Al6N2P2SbAs [P1]
functional: GGA-PBEsol
D(E) averaged from about 0.4 eV below to about 0.4 eV above EF: 0.096 states/eV per atom
VRH shear modulus G: 47.01 GPa
isotropic Young's modulus in the Voigt–Reuss–Hill (VRH) scheme: 121.0 GPa
polycrystalline Poisson's ratio ν (Hill average): 0.286
vL (polycrystal): 6.701 km s⁻¹
S-wave velocity of the polycrystalline material: 3.666 km s⁻¹

Cu2Ba4AsP [P2/m]
functional: HISS
remark: doubtful
orientationally averaged effective hole mass (harmonic average): 1.170 m0

TlKTe2 [I4/mcm]
functional: PET-OMAD-S+D3(BJ) (machine-learned potential)
C44: 15.72 GPa
polycrystalline Poisson's ratio ν (Hill average): 0.248
vL (polycrystal): 2.550 km s⁻¹
S-wave velocity of the polycrystalline material: 1.477 km s⁻¹
Debye temperature from elastic constants: 155.7 K

InPdMg5 [P4/mmm]
functional: PET-MAD-S 1.6 (machine-learned potential)
volume: 21 Å³ per atom

Cu2SrS2 [I4/mmm]
functional: PET-MAD-S 1.6 (machine-learned potential)
C44: 22.51 GPa
polycrystalline Poisson's ratio ν (Hill average): 0.300
vL (polycrystal): 4.841 km s⁻¹
S-wave velocity of the polycrystalline material: 2.590 km s⁻¹
Debye temperature from elastic constants: 329.9 K

Zn2Cd2TeS3 [Cm]
functional: HSE06 hybrid DFT
remark: doubtful
orientationally averaged effective hole mass (harmonic average): 0.476 m0

Ti3AuAl2 [P4/mmm]
functional: PBEsol+DMFT
calculated band-gap energy: 0.0 eV

InScN2 [P3m1]
functional: GGA-PBEsol
C33: 156.7 GPa
C44: 48.53 GPa
polycrystalline Poisson's ratio ν (Hill average): 0.349
vL (polycrystal): 6.179 km s⁻¹
S-wave velocity of the polycrystalline material: 2.978 km s⁻¹
Debye temperature from elastic constants: 406.2 K

SrCa2LaNi [P4/mmm], -2.25% biaxial strain in the (100) plane, other dimensions held
functional: SevenNet-l3i5 (machine-learned potential)
strain energy Es: 9.642 meV per atom
half-trace of the in-plane stress tensor (compression negative): -2.004 GPa

L12 Pt3Sn [Pm-3m], +1% biaxial strain in the (111) plane
functional: MACE-MPA-0 (machine-learned potential)
strain energy Es: 2.443 meV per atom
half-trace of the in-plane stress tensor (compression negative): 2.303 GPa

Zn3Cd2MgS6 [Cm]
functional: GGA-PBEsol
average electron effective mass: 0.17 m0

Co2TaMg [P4/mmm], +0.8% biaxial strain in the (001) plane
functional: r2SCAN meta-GGA
volume: 14 Å³ per atom

GaHg2AgTe4 [I-42m]
functional: WC
remark: without LO-TO splitting
highest optical phonon frequency at Γ: 199 1/cm

InZrHf [I4mm]
functional: HISS
calculated band-gap energy: 0.0 eV

In3AlZn2O8 [R-3m]
functional: GGA-PBEsol
remark: doubtful
orientationally averaged effective hole mass (harmonic average): 1.321 m0

AlCuRuPt [P42/mmc]
functional: AM05+SOC
D(E) averaged from about 0.2 eV below to about 0.2 eV above EF: 1.002 states/eV per atom
largest single-site spin moment (m_max): 0.168 Bohr magnetons
largest magnitude of the atomic orbital moment μL: 0.022 Bohr magnetons

Ca6Se3O2 [C2/m]
functional: HSE06 hybrid DFT
calculated min. direct gap: 1.063 eV

Sc2ZrIn [Pmmm]
functional: WC
⟨vF⟩: 2.328 10⁵ m/s

TaNb3AsBi3 [Pmm2]
functional: rev-vdW-DF2
remark: doubtful: it includes the strain energy of another functional's geometry
ΔEf: 0.3 eV/atom

TaN [I41md], +2.4% biaxial strain in the (001) plane
functional: GGA-PBEsol
calculated band-gap energy: 0.6 eV
expt.: unstrained TaN (ε, hexagonal, P-62m): band gap = 0 eV (a metal, no gap)

MnHfN2 [P3m1]
functional: GGA-PBEsol
C13: 194.2 GPa
C33: 449.5 GPa
C44: 70.00 GPa
polycrystalline Poisson's ratio ν (Hill average): 0.343
vL (polycrystal): 6.213 km s⁻¹
S-wave velocity of the polycrystalline material: 3.040 km s⁻¹

CuSr2N2 [I4/mmm]
functional: WC
D(E) averaged from about 0.2 eV below to about 0.2 eV above EF: 0.763 states/eV per atom

Mn2Ta [I4/mmm]
functional: SCAN
D(E) averaged from about 0.2 eV below to about 0.2 eV above EF: 1.224 states/eV per atom
⟨vF⟩: 2.846 10⁵ m/s

Zn3HgMg2Se6 [P3m1]
functional: GGA-PBEsol
remark: without LO-TO splitting
highest optical phonon frequency at Γ: 320 1/cm